First-principles data

tetragonal KLaO7Ta2 (P4_122) | DFT-PBEsol | shear modulus: 94 GPa | Young's modulus: 235 GPa
hexagonal MnNbSi (P-62m) | DFT-r2SCAN | shear modulus: 109 GPa | Young's modulus: 266 GPa
Pb4Rh6O19 (I23) | DFT-r2SCAN | shear modulus: 38 GPa | Young's modulus: 95 GPa
W5Os2Ir5 (P2/m) | DFT-r2SCAN | shear modulus: 209 GPa | Young's modulus: 527 GPa
GeSbSe2Br (R-3m) | r²SCAN+rVV10 | shear modulus: 16 GPa | Young's modulus: 42 GPa
rhombohedral Al2C3Y2 (R-3m) | DFT-r2SCAN | shear modulus: 103 GPa | Young's modulus: 248 GPa
tetragonal GeSbSc (P4/nmm) | DFT-r2SCAN | shear modulus: 57 GPa | Young's modulus: 138 GPa
hexagonal B4GeHf3 (P-6m2) | DFT-PBEsol | shear modulus: 162 GPa | Young's modulus: 385 GPa
tetragonal Ba3H12Y2 (P4/mbm) | DFT-r2SCAN | shear modulus: 20 GPa | Young's modulus: 50 GPa
tetragonal Hg2Rh (P4/mmm) | r²SCAN+rVV10 | shear modulus: 46 GPa | Young's modulus: 123 GPa
Ta49Ni11Si12 (P422) | DFT-r2SCAN | shear modulus: 121 GPa | Young's modulus: 309 GPa
cubic Co2MnMo (Fm-3m) | DFT-r2SCAN | shear modulus: 119 GPa | Young's modulus: 301 GPa